Computed values

| Formula | Symmetry | Case | Functional | Remark | Result |
|---|---|---|---|---|---|
| wurtzite aluminium nitride | - | Sc_Al-Zr_Al complex, net charge -1, S = 1 spin state, roughly Cs-symmetric | HSE06 | - | total net spin on aluminum atoms 0.29 electrons; total net spin on nitrogen atoms 0.41 electrons; total net spin on scandium atoms 0.45 electrons; total net spin on zirconium atoms 0.84 electrons |
| α-aluminum(III) oxide | - | Ruᵢ, q = +1, S = 1/2, approximately C_i symmetry | HSE06 | - | total net spin on aluminum atoms 0.00 electrons; total net spin on oxygen atoms 0.23 electrons; total net spin on ruthenium atoms 0.77 electrons |
| hafnium zirconate | Pc | Al_Hf-Hᵢ complex, polar o-phase, (001) planes stacked Hf/Zr/Hf/Zr, q = +1, spin state S = 1/2, local symmetry ~C1 | r2SCAN on HSE06 geometries | a lower, rearranged state exists | total net spin on aluminum atoms -0.01 electrons; total net spin on hydrogen atoms 0.01 electrons; total net spin on hafnium atoms -0.02 electrons; total net spin on oxygen atoms 1.03 electrons; total net spin on zirconium atoms -0.01 electrons |